First-principles data

Al(N(CH<sub>3</sub>)<sub>2</sub>)Cl<sub>2</sub>* on Al-terminated Ni<sub>2</sub>Al<sub>3</sub>(10-11) by r2SCAN+rVV10//rev-vdW-DF2 (remark: the same calculation in rev-vdW-DF2 missed its lab check on binding energies) → harmonic free energy of adsorption at 10 Pa (200 °C) -1.60 eV, harmonic free energy of adsorption at 10 Pa (300 °C) -1.32 eV, harmonic free energy of adsorption at 10 Pa (400 °C) -1.03 eV